First-principles data

HSE06 on r2SCAN geometries gives an O atom (bonded to 2 Ga and 1 Zn; 3.21 Å from the defect) at an O vacancy holding one H (charge +1; as H on metal; the missing O was bonded to 1 Ga and 2 Zn; nearest metals Ga at 1.5 Å, Zn at 2.0 Å, Zn at 2.6 Å, Ga at 2.9 Å and Ga at 2.9 Å) in non-crystalline InGaZnO₄ formed by cooling at 3 kelvin per picosecond (remark: such values missed their lab check; a learned potential made the glass; includes a lasting rearrangement of the glass; the sign means little, as η is near 1) a ¹⁷O quadrupolar coupling constant C_Q of 4.96 MHz.